DFT results

formula & symmetry & theory & result & experiment \\
\hline
CeTh₄O₁₀ & I4/mmm, no. 139 & HSE06 & calculated lowest direct bandgap 3.52 eV; mass density 9.57 g/cm³; formation energy ΔE_cp relative to the most competing phases 7 meV/atom & - \\
ordered ZnTe₀.₅S₀.₅ & Cm, no. 8 & HSE06 & calculated lowest direct bandgap 2.16 eV & - \\
Pa₃Rh₃Sb₄ & R3m, no. 160 & HSE06 & calculated lowest direct bandgap 0.72 eV; calculated band gap with SOC 0.32 eV & - \\
Mg₂Zn₇V₆O₂₄ & I4̄, no. 82 & HSE06 & calculated lowest direct bandgap 4.55 eV; mass density 4.41 g/cm³; formation energy ΔE_cp relative to the most competing phases 43 meV/atom & - \\
Tl₂GeTe₅ & I4/mcm, no. 140 & HSE06 & calculated lowest direct bandgap 0.15 eV & Tl2GeTe5 (P4/mbm): band gap 0.17 eV (Seebeck curve shape) \\
Mg₁₉BeSe₁₉S & R3m, no. 160 & HSE06 & calculated lowest direct bandgap 1.47 eV & - \\
SrSiTeO₆ & P312, no. 149 & r²SCAN & calculated lowest direct bandgap 4.57 eV & - \\
WO₃ & P2₁/c, no. 14 & r2SCANh & calculated lowest direct bandgap 3.07 eV; calculated band gap with SOC 3.02 eV; mass density 7.28 g/cm³ & WO3 (monoclinic, P21/c): band gap 2.8 eV; WO3 (triclinic, P-1): density 7.16 g/cm³; WO3 (γ, monoclinic I): band gap 2.6 eV (298 K) \\
Al₁₀As₄S₉ & R3, no. 146 & HSE06 & calculated lowest direct bandgap 3.12 eV & - \\
K2NaGaH2F4 & I4/mmm & HSE06 & calculated lowest direct bandgap 6.94 eV; calculated band gap with SOC 6.94 eV & - \\
ordered AlAs₀.₅P₀.₅ & P4̄m2, no. 115 & r2SCANh & calculated lowest direct bandgap 2.28 eV; calculated band gap with SOC 1.98 eV; mass density 3.08 g/cm³; formation energy ΔE_cp relative to the most competing phases 8 meV/atom & - \\
RuBO3 & R-3c & HSE06 & calculated lowest direct bandgap 2.33 eV & - \\